First-principles data

Task: estimate the r2SCAN meta-GGA result for Ni$_{7}$Pt$_{4}$ (P$\bar{1}$).
Answer: net moment 0.65 μB/atom

Task: estimate the r2SCAN meta-GGA result for Ca3Ni4Ga4 (I-43m).
Answer: net moment 0.00 μB/atom

Task: estimate the r2SCAN meta-GGA result for Ni$_{2}$PtSi$_{4}$ (C2/m).
Answer: net moment 0.00 μB/atom

Q: What does r²SCAN+rVV10 give for YGa (R$\bar{3}$m)?
A: The net moment is 0.00 μB/atom.

Task: estimate the r²SCAN+D4 result for Hf$_{3}$Se$_{2}$ (I4/mmm).
Answer: net moment 0.00 μB/atom

Q: What does r2SCAN meta-GGA give for Zr$_{13}$Zn$_{2}$ (P$\bar{1}$)?
A: The net moment is 0.00 μB/atom.

Task: estimate the r2SCAN meta-GGA result for Tb$_{5}$Se$_{4}$ (R$\bar{3}$m) (remark: 4f moments left out; the magnetic order is undecided).
Answer: net moment 0.04 μB/atom

Task: estimate the r2SCAN meta-GGA result for Mg$_{2}$Pd$_{3}$Sb (P$\bar{3}$m1).
Answer: net moment 0.00 μB/atom

Task: estimate the r2SCAN meta-GGA result for W$_{2}$B (Cmcm).
Answer: net moment 0.00 μB/atom

Task: estimate the r²SCAN+rVV10 result for RaSr$_{3}$Zr$_{4}$O$_{12}$ (I4mm).
Answer: net moment 0.00 μB/atom

Q: What does r²SCAN+rVV10 give for Ta$_{4}$Ru (I4/m)?
A: The net moment is 0.00 μB/atom.

Task: estimate the DFT (PBEsol) result for RuB (P-6m2).
Answer: net moment 0.00 μB/atom

Task: estimate the r²SCAN+rVV10 result for ZnAlAsSe (Pmm2).
Answer: net moment 0.00 μB/atom

Q: What does r2SCAN meta-GGA give for TiFeNi$_{14}$ (P4/mmm)?
A: The net moment is 0.71 μB/atom.

Task: estimate the r2SCAN meta-GGA result for Mg$_{2}$Au$_{5}$Al (Pbam).
Answer: net moment 0.00 μB/atom

Q: What does r²SCAN+rVV10 give for C14 HfAl2 (P63/mmc)?
A: The net moment is 0.00 μB/atom.